Simulation summary

O vacancy near the amorphous Hf₀.₅Zr₀.₅O₂/amorphous SiO₂ interface, 0.3 Å into the amorphous Hf0.5Zr0.5O2 from interface 1, at a site bonded to 1 Si + 1 Zr by HISS (remark: one site in one model; a lower structure may be missing; the same calculation in HSE06 missed its lab check) => thermodynamic charge-state transition energy (+2/0) measured from the valence band top of amorphous Hf₀.₅Zr₀.₅O₂ 3.82 eV